When ordered Ta<sub>0.5</sub>Nb<sub>0.5</sub>N [No. 187] is calculated with r²SCAN, the formation energy from the elements is -1.37 eV per atom.
When the CrMo<sub>2</sub>W (110) surface [No. 216] (4.3 Å thick) is calculated with PBEsol (remark: doubtful), the surface energy σ is 3.13 J m⁻².
When Ba4Sn3GeO12 [P1] is calculated with PBEsol, the hole effective mass m<sub>h</sub>* harmonically averaged over directions is 4.341 m₀.
We ran HSE06 on neutral V<sub>Se</sub> in Cd<sub>2</sub>Mg<sub>2</sub>S<sub>3</sub>Se [No. 65] (32-atom simulation cell) and found that its calculated widest gap in the density of states around E<sub>F</sub> is 1.605 eV and its calculated gap between the highest occupied and lowest unoccupied levels is 1.605 eV.
When Pt<sub>2</sub>CoSi<sub>3</sub> [No. 11] is calculated with PBEsol, the formation energy from the elements is -0.64 eV per atom.
When neutral Y<sub>i</sub> in GaZnCuY<sub>3</sub>Mg<sub>3</sub> [No. 143] (27-atom simulation cell) is calculated with WC, the near-Fermi-level density of states (DOS, window half-width ≈ 0.4 eV) is 0.682 states/eV per atom.
We ran r²SCAN on neutral Ni<sub>Sc</sub> in InNiIrSc [No. 216] (32-atom simulation cell) and found that its average outward relaxation of the first-neighbor shell around the defect is -0.127 Å and its largest displacement of a host atom is 0.147 Å.
We ran HSE06 on a neutral C interstitial in YGe [C2/c] (32-atom cell, Ge-rich) (remark: doubtful: it includes the strain energy of another functional's geometry) and found that its defect formation energy is 2.00 eV.
When the InCdAsS (11-20) surface [No. 160] (10.6 Å thick) is calculated with HSE06, the surface energy σ is 0.45 J m⁻².
We ran HSEsol+SOC on PbSnPd<sub>4</sub>Sc<sub>4</sub> [No. 83] and found that its mean atomic volume is 18.6 A^3/atom.
We ran SOGGA on MoW<sub>2</sub>Si<sub>5</sub>C<sub>8</sub> [No. 160] (remark: doubtful: it includes the strain energy of another functional's geometry) and found that its formation energy from the elements is 0.18 eV per atom.
We ran HSE06 on neutral P<sub>Zn</sub> (site 1 of 2) in Zn<sub>2</sub>SiGeP<sub>4</sub> [No. 82] (relative to the pure elements, supercell of 40 atoms) (remark: doubtful: it includes the strain energy of another functional's geometry) and found that its defect formation energy is 4.17 eV.
We ran WC on Ti<sub>2</sub>Hf<sub>7</sub>Ni<sub>9</sub> [No. 8] (remark: doubtful: it includes the strain energy of another functional's geometry) and found that its formation energy from the elements is -0.39 eV per atom.
We ran SOGGA on the (110) surface of Y4RuNi3 [P4/mmm] (4.7 Å film) (remark: doubtful: it includes the strain energy of another functional's geometry) and found that its surface energy σ is 1.28 J m⁻².
We ran r2SCAN+rVV10 on Lu<sub>Ta</sub> in θ-TaN [No. 187] (1 of 18 replaced) and found that its substitutional energy is 1.06 eV.
When Sr<sub>Gd</sub> in Gd<sub>4</sub>Sb<sub>3</sub> [No. 220] (1 of 16 replaced) is calculated with HSE06, the substitutional energy is 0.39 eV.